We ran PET-OMAD-S (machine-learned potential) on Hg3AsCl3 in Pm and found that its E_f is -0.42 eV atom⁻¹.